Computed values

[r2SCAN+rVV10//rev-vdW-DF2] adsorbed CH3C(CH)CH3 on the Al-terminated γ-TiAl(110) surface (remark: the same calculation in rev-vdW-DF2 missed its lab check; the slab's lower magnetic state isn't used): formation energy (against CH4(g) and H2(g)) = 3.42 eV
[rev-vdW-DF2] iPr-amd adsorbed on Ni/Si-terminated NiSi(010) (axes b < a < c), iPr-amd: N,N'-diisopropylacetamidinate (remark: this method missed its lab check): formation energy (against CH4(g), NH3(g) and H2(g)) = 4.45 eV
[r2SCAN] nitrogen incorporated in place of oxygen in an amorphous InGaZnO4 network quenched at 3 kelvin per picosecond, O position with first-shell In at 2.06, 2.09, 2.10 Å in the undefected host, E_F at the CB minimum, (1/2)N2 and (1/2)O2 as energy references (remark: a learned potential made the glass; not checked against measurements, and a related check on crystals missed; a single hole may be bound too weakly; one site in one model): formation energy (charge 0) = 4.63 eV
[r2SCAN] oxygen vacancy near the a-HfO2/a-InGa3Zn2O8 interface, 0.7 Å from interface 2 in a-InGa3Zn2O8, coordinated by 1 Ga, 1 Hf and 1 Zn, E_F at the a-InGa3Zn2O8 VBM, chemical potential referenced to O2 molecules (remark: one site in one model; not checked against measurements): formation energy (charge +1) = 3.07 eV, formation energy (charge 0) = 4.84 eV
[rev-vdW-DF2] BH2 on O-precovered Mo(110) (10.7 O/nm²), periodic surface cell of 1.12 square nanometres (remark: this method missed its lab check on clean surfaces; the layer rearranges into a higher form than its reference, and a lower one may exist; the layer has a lower arrangement that the search missed): formation energy (against BH3(g) and H2(g)) = -1.91 eV, change in adsorption energy from the clean surface (positive if weaker) = 0.55 eV
[rev-vdW-DF2] BHOC(CF3)(CHC(CF3)(O))* on Ir(211) (remark: this method missed its lab check): formation energy (against BH3(g), H2O(g), CH4(g), HF(g) and H2(g)) = 5.47 eV
[rev-vdW-DF2] CoI on Co/Si-terminated CoSi(100) (remark: this method missed its lab check): formation energy (against Co(s), HI(g) and H2(g)) = -1.23 eV
[r2SCAN+rVV10//rev-vdW-DF2] CH3CC adsorbed on Si-terminated TaSi2(10-12) (remark: the same calculation in rev-vdW-DF2 missed its lab check): formation energy (against CH4(g) and H2(g)) = 2.94 eV
[r2SCAN] (N2)_i in amorphous In–Ga–Zn–O (In:Ga:Zn = 2:1:3), relative to gas-phase N2 with the Fermi level at the bottom of the conduction band, in the configuration beside a void that for defect charge 0 is molecular N2, one nitrogen atom bonded to no metal and the other to zinc at 2.48 Å (remark: a learned potential made the glass; not checked against measurements; without dispersion; one site in one model): formation energy (charge 0) = 1.80 eV
[rev-vdW-DF2] Si(CH3)2(OCH(CH2N(CH3)2)(CH3)) adsorbed on Cu(111) (remark: this method missed its lab check): formation energy (against CH4(g), NH3(g), H2O(g), SiH4(g) and H2(g)) = 3.06 eV
[r2SCAN] O interstitial in amorphous In-Ga-Zn-O (In:Ga:Zn = 1:1:2), at a site where it rests at charge 0 as a peroxide ion, with O bonded to Zn at 1.96 Å, In at 2.16 Å, and O bonded to Zn at 2.00 Å, Zn at 2.25 Å, Fermi level at the conduction band minimum, against ½O2 (remark: a learned potential made the glass; not checked against measurements, and a related check on crystals missed; a single hole may be bound too weakly; one site in one model): formation energy (charge -1) = 0.28 eV
[rev-vdW-DF2] CH3C(CH3)CH3 on N/Ti-terminated TiN(100) (remark: this method missed its lab check): formation energy (against CH4(g) and H2(g)) = 2.32 eV